Simulation summary

At the DFT-HSE06 level, ordered Zr₂Te₀.₅Se₀.₅ (C2/m, No. 12) shows a calculated E_g of 0.00 eV.
At the DFT-PBEsol level, Fe3CoAl4 (P4/mmm) shows a calculated E_g of 0.00 eV.
According to DFT-PBEsol, BaSrAu₃Al₄As (P-4m2, No. 115) (2:2 superlattice) has a calculated E_g of 0.00 eV.
At the DFT-r2SCAN level, Nb2S3 (P21/m) shows a calculated E_g of 0.00 eV.